Calculated properties

Ca2PdAu6 (space group P-3m1) by DFT-r2SCAN (remark: metallic, and in good metals electrons carry most of the heat) → Pugh's ratio B/G 5.72, longitudinal sound velocity vL 3.19 km s⁻¹, sound velocity vT (shear mode) 1.20 km s⁻¹, Debye-averaged speed of sound 1.36 km s⁻¹, Debye temp. 149 K, amorphous limit of the lattice thermal conductivity 0.42 W/mK